Calculated properties

| compound | system | functional | remark | shortest bond length O-Zr [Å] | longest bond length O-Zr [Å] | bond length O-Si (to the adsorbate) [Å] |
|---|---|---|---|---|---|---|
| hydroxylated m-ZrO2(-111) at a bridging OH coverage of 4.5 nm⁻² | surface O atom (bonded to 3 Zr, and to Si of the adsorbate; 0.8 Å below the adsorbate-free surface's top heavy atom) beside reacted SiHCl3 (split into Cl2HSi (on O and Zr) and Cl (on Zr)), adsorbate coverage of 0.75 per nm² | r²SCAN+rVV10 | other products may be lower | 2.28 | 2.39 | 1.77 |